Simulation summary

When Cl6 Cu1 K1 Mn1 (#5) is calculated with r²SCAN+U+rVV10, the hole mass (along b) is 9.6 m_e, the hole mass (at 2° from the normal to the bc plane) is 12 m_e and the hole mass (at 2° from c) is 38 m_e. We ran r²SCAN+rVV10 on Pb9O4Br10 (P4/n) and found that its hole mass (in the ab plane) is 3.9 m_e and its hole mass (along c) is 2.7 m_e. When Cl7 Th1 Tl3 (#8) is calculated with r²SCAN+rVV10, the hole mass (at 14° from [101]) is 1.0 m_e, the hole mass (at 2° from [10−1]) is 2.9 m_e and the hole mass (along b) is 4.5 m_e. When C14H12N4O3S (#4) is calculated with r²SCAN+rVV10, the hole mass (at 5° from the normal to the bc plane) is 3.3 m_e, the hole mass (at 5° from c) is 8.6 m_e and the hole mass (along b) is 20 m_e. We ran r²SCAN+U on Co1 F4 K2 (#12) and found that its hole mass (along b) is 15 m_e and its hole mass (along a) is 21 m_e. We ran r²SCAN+U on Co1 La5 O16 Re3 (#2) and found that its hole mass (at 11° from c) is 4.5 m_e, its hole mass (at 21° from [1−10]) is 10 m_e and its hole mass (at 21° from [110]) is 17 m_e. We ran r²SCAN+U on Ni1 O12 Ra2 Te3 (#166) and found that its hole mass (in the ab plane) is 4.5 m_e and its hole mass (along c) is 2.9 m_e. When C14H28CoNa2O20 (#2) is calculated with r²SCAN+U+rVV10, the hole mass (at 8° from [01−1]) is 3.8 m_e and the hole mass (at 3° from a) is 7.9 m_e. When In1 Ir1 La1 O6 (#163) is calculated with DFT-r2SCAN, the hole mass (in the ab plane) is 2.5 m_e and the hole mass (along c) is 4.0 m_e. We ran r²SCAN+U on Mn1 Na1 O4 V1 (#63) and found that its hole mass (along c) is 13 m_e and its hole mass (along b) is 43 m_e. We ran r²SCAN+rVV10 on Ba(SCN)Cl·H2O (#62) and found that its hole mass (along a) is 4.5 m_e, its hole mass (along b) is 26 m_e and its hole mass (along c) is 38 m_e. We ran r²SCAN+U on Cl2 Cr1 (#14) and found that its hole mass (at 25° from [101]) is 2.8 m_e, its hole mass (along b) is 5.7 m_e and its hole mass (at 18° from [10−1]) is 43 m_e. When B1 Fe2 Ga1 O5 (#55) is calculated with r²SCAN+U, the hole mass (along c) is 1.6 m_e and the hole mass (along a) is 29 m_e. We ran r²SCAN+U on Co3 O16 P4 Ti1 (#6) and found that its hole mass (along a) is 8.0 m_e and its hole mass (along b) is 23 m_e. We ran DFT-r2SCAN on Mg1 Rb1 Sn1 (#12) and found that its hole mass (at 21° from a) is 0.32 m_e, its hole mass (at 14° from [101]) is 0.72 m_e and its hole mass (along b) is 2.0 m_e. When Ag2 Gd1 S4 Tb1 (#35) is calculated with DFT-r2SCAN, the hole mass (along c) is 0.71 m_e, the hole mass (along a) is 0.75 m_e and the hole mass (along b) is 0.78 m_e. When As2 Ba2 O1 Sr2 (#139) is calculated with r²SCAN+rVV10, the hole mass (in the ab plane) is 0.27 m_e and the hole mass (along c) is 1.9 m_e. We ran r²SCAN+U on La1 O12 Ti4 Y3 (#6) and found that its hole mass (along a) is 8.3 m_e, its hole mass (along c) is 18 m_e and its hole mass (along b) is 36 m_e. We ran r²SCAN+rVV10 on Cl6 K1 Li1 Tc1 (#163) and found that its hole mass (in the ab plane) is 8.4 m_e and its hole mass (along c) is 49 m_e. When Ce1 O5 Pu1 (#15) is calculated with DFT-r2SCAN, the hole mass (at 8° from c) is 2.8 m_e, the hole mass (along b) is 3.0 m_e and the hole mass (at 8° from the normal to the bc plane) is 11 m_e. We ran DFT-r2SCAN on I1 O8 Rb3 Sr3 (#166) and found that its hole mass (in the ab plane) is 1.9 m_e and its hole mass (along c) is 2.6 m_e. We ran r²SCAN+rVV10 on Cs2CeS2Br2 (I4/mmm) and found that its hole mass (in the ab plane) is 0.48 m_e. When Ga1 Mn1 O6 Te1 (#15) is calculated with r²SCAN+U, the hole mass (along b) is 1.1 m_e, the hole mass (at 3° from [101]) is 1.5 m_e and the hole mass (at 26° from a) is 5.5 m_e. When Hg4MnTe5 (I-4) is calculated with r²SCAN+rVV10, the hole mass (in the ab plane) is 0.81 m_e and the hole mass (along c) is 0.65 m_e. We ran r²SCAN+rVV10 on F2 P1 Rb5 Se4 (#38) and found that its hole mass (along b) is 2.1 m_e and its hole mass (along c) is 6.8 m_e. When Ba1 Co5 La4 O15 (#2) is calculated with r²SCAN+U, the hole mass (at 35° from the normal to the bc plane) is 0.46 m_e, the hole mass (at 21° from [110]) is 1.6 m_e and the hole mass (at 18° from c) is 2.1 m_e. We ran DFT-r2SCAN on Cs2Hg(CO3)2 (C2/m) and found that its hole mass (along b) is 0.57 m_e and its hole mass (at 2° from [10−1]) is 37 m_e. We ran DFT-r2SCAN on Cr1 P2 S7 Tl1 (#5) and found that its hole mass (at 12° from the normal to the ab plane) is 2.6 m_e, its hole mass (along b) is 4.0 m_e and its hole mass (at 12° from a) is 7.5 m_e. We ran r²SCAN+rVV10 on Bi1 Br1 Hg1 O2 (#11) and found that its hole mass (along b) is 1.4 m_e, its hole mass (at 13° from a) is 1.8 m_e and its hole mass (at 13° from the normal to the ab plane) is 6.0 m_e. When Ce2 Li1 N3 (#71) is calculated with DFT-r2SCAN, the hole mass (along b) is 0.49 m_e, the hole mass (along a) is 2.3 m_e and the hole mass (along c) is 2.4 m_e. We ran r²SCAN+rVV10 on As2 Ba1 Ca2 (#164) and found that its hole mass (in the ab plane) is 2.5 m_e and its hole mass (along c) is 1.0 m_e. We ran DFT-r2SCAN on Ac3 Al2 O9 Rh1 (#164) and found that its hole mass (in the ab plane) is 3.1 m_e and its hole mass (along c) is 3.3 m_e.